DFT (r2SCAN) gives CrRh₂Pt₃ intermetallic (Fddd, no. 70) a resistivity times mean free path along worst axis of 12.9 ×10⁻¹⁶ Ω m².

DFT (r2SCAN) predicts that Pt3Si (P21/m) has a resistivity times mean free path along worst axis of 20.1 ×10⁻¹⁶ Ω m².

DFT (r2SCAN) gives Ir₃ZnB₂ (iridium zinc boride) (Pmma, no. 51) a resistivity times mean free path along worst axis of 24.3 ×10⁻¹⁶ Ω m².

DFT (r2SCAN) gives Nb₂P₅ (niobium phosphide) (Pnma, no. 62) a resistivity times mean free path along worst axis of 26.9 ×10⁻¹⁶ Ω m².

DFT (r2SCAN) predicts that Ta6S (C2/c) has a resistivity times mean free path along worst axis of 44.3 ×10⁻¹⁶ Ω m².

DFT (r2SCAN) predicts that NiRu₄Al₅ intermetallic (P4/mmm, no. 123) has a resistivity times mean free path along worst axis of 15.7 ×10⁻¹⁶ Ω m².

DFT (r2SCAN) gives Fe3PdAs8 (P2/m) a resistivity times mean free path along worst axis of 149 ×10⁻¹⁶ Ω m² and a spin polarisation of current of 24 %.

r²SCAN+rVV10 gives Sb1 Se2 Si1 Y4 (P2/m, no. 10) a resistivity times mean free path along worst axis of 28.2 ×10⁻¹⁶ Ω m².

DFT (r2SCAN) predicts that YbPt₂Si₂ (ytterbium platinum silicide) (I4/mmm, no. 139) has a resistivity times mean free path along worst axis of 12.2 ×10⁻¹⁶ Ω m².

r²SCAN+rVV10 gives SrAuBi₂ intermetallic (Cmcm, no. 63) a resistivity times mean free path along worst axis of 87.0 ×10⁻¹⁶ Ω m².

DFT (r2SCAN) predicts that Ti₂RhGe₂ (titanium rhodium germanide) (P4/mbm, no. 127) has a resistivity times mean free path along worst axis of 62.7 ×10⁻¹⁶ Ω m².

DFT (r2SCAN) predicts that ZrTaFe₂ intermetallic (P4/mmm, no. 123) has a resistivity times mean free path along worst axis of 14.5 ×10⁻¹⁶ Ω m².

DFT (r2SCAN) gives HfZnGa (P63/mmc) a resistivity times mean free path along worst axis of 24.4 ×10⁻¹⁶ Ω m².

DFT (r2SCAN) gives Sc₂Ni₃Rh intermetallic (R3̄m, no. 166) a resistivity times mean free path along worst axis of 10.8 ×10⁻¹⁶ Ω m².

DFT (r2SCAN) predicts that Y₅ScRu₆ intermetallic (Immm, no. 71) has a resistivity times mean free path along worst axis of 10.3 ×10⁻¹⁶ Ω m².

DFT (r2SCAN) gives Ba₃RhIn₃ intermetallic (C2/m, no. 12) a resistivity times mean free path along worst axis of 81.6 ×10⁻¹⁶ Ω m².